WC-type ruthenium monoboride, (10-10)-plane biaxial strain: -2% / PBEsol (remark: without LO-TO splitting) / highest zone-center phonon frequency: 595 cm-1
Ta2Ni (I4/mmm) / r²SCAN (remark: without LO-TO splitting) / highest zone-center phonon frequency: 211 cm-1
elemental fluorine (No. 87) / HSE06+D3(BJ) (remark: without LO-TO splitting) / highest zone-center phonon frequency: 1099 cm-1
PbTiS2Se2 (No. 156) / rVV10 (remark: without LO-TO splitting) / highest zone-center phonon frequency: 283 cm-1
antiperovskite Ti3InN / PBEsol (remark: without LO-TO splitting) / highest zone-center phonon frequency: 603 cm-1
CdBeSSe (Pmn21), +2.4% biaxial strain in the (001) plane, other dimensions held / r²SCAN (remark: without LO-TO splitting) / highest zone-center phonon frequency: 527 cm-1
Sn4PbSi3 (R3m), on the lattice of Sn4GeSi3 / HSE06 (remark: without LO-TO splitting) / highest zone-center phonon frequency: 480 cm-1
Sc3Ni2Zn (No. 123) / HSE06 (remark: without LO-TO splitting) / highest zone-center phonon frequency: 289 cm-1
Mo3Ag (P2/m) / PBEsol (remark: without LO-TO splitting) / highest zone-center phonon frequency: 238 cm-1
BaBi2O4 (No. 63) / PBEsol (remark: without LO-TO splitting) / highest zone-center phonon frequency: 500 cm-1
Ti3PtN (No. 221) / MACE-MPA-0 (machine-learned potential) (remark: without LO-TO splitting) / highest zone-center phonon frequency: 453 cm-1
Mg5S4Te (I-4m2), +1.5% biaxial strain in the (001) plane / r²SCAN (remark: without LO-TO splitting) / highest zone-center phonon frequency: 379 cm-1
Zr2TiAu (P4/mmm), -1.6% biaxial strain in the (100) plane / r²SCAN (remark: without LO-TO splitting) / highest zone-center phonon frequency: 249 cm-1
Y3Sc2AlN6 (P3m1) / PBEsol (remark: without LO-TO splitting) / highest zone-center phonon frequency: 631 cm-1
Ba2SrCu3O6 (C2/m), +2.4% biaxial strain in the (100) plane, other dimensions held / r²SCAN (remark: without LO-TO splitting) / highest zone-center phonon frequency: 395 cm-1
VCo2Al (Fm-3m) / PBEsol (remark: without LO-TO splitting) / highest zone-center phonon frequency: 362 cm-1
Zr3HfN4 (No. 25) / SevenNet-0 (machine-learned potential) (remark: without LO-TO splitting) / highest zone-center phonon frequency: 610 cm-1
Ba2CrTeO6 (No. 225) / HSE06 (remark: without LO-TO splitting) / highest zone-center phonon frequency: 550 cm-1
Sc2RuNi (P4/mmm) / r²SCAN (remark: without LO-TO splitting) / highest zone-center phonon frequency: 318 cm-1
Be5Pt (No. 216), sheared by +2.25% between the [001] and [110] axes / PBEsol (remark: without LO-TO splitting) / highest zone-center phonon frequency: 891 cm-1
LaScAs (No. 129) / MACE-MPA-0 (machine-learned potential) (remark: without LO-TO splitting) / highest zone-center phonon frequency: 256 cm-1
V4CrNi (No. 123) / r²SCAN (remark: without LO-TO splitting) / highest zone-center phonon frequency: 313 cm-1
LiTaOsPb (No. 216) / PBEsol (remark: without LO-TO splitting) / highest zone-center phonon frequency: 385 cm-1
niobium(II) oxide (No. 221), (110)-plane biaxial strain: +1% / PBEsol (remark: without LO-TO splitting) / highest zone-center phonon frequency: 500 cm-1
CrMn2Ni (Fm-3m), +3.6% biaxial strain in the (001) plane / PBEsol (remark: doubtful; without LO-TO splitting) / highest zone-center phonon frequency: 270 cm-1
KRbBi2S4 (No. 5) / PBEsol (remark: without LO-TO splitting) / highest zone-center phonon frequency: 279 cm-1
TaNbMo2 (Fm-3m) / SevenNet-l3i5 (machine-learned potential) (remark: without LO-TO splitting) / highest zone-center phonon frequency: 157 cm-1
SnGe5Si2 (No. 25) / GFN1-xTB (tight binding) (remark: without LO-TO splitting) / highest zone-center phonon frequency: 340 cm-1
Ba2CdIn (No. 225), same cell size and shape as Ba2ZnIn / PBEsol (remark: without LO-TO splitting) / highest zone-center phonon frequency: 101 cm-1
HfCuGe (No. 186), same cell size and shape as HfCuSn / PBEsol (remark: without LO-TO splitting) / highest zone-center phonon frequency: 174 cm-1
Ti2NbIr (No. 131) / PBEsol (remark: without LO-TO splitting) / highest zone-center phonon frequency: 325 cm-1
bismuth oxyselenide (No. 139), (100)-plane biaxial strain: +2% / r²SCAN (remark: without LO-TO splitting) / highest zone-center phonon frequency: 425 cm-1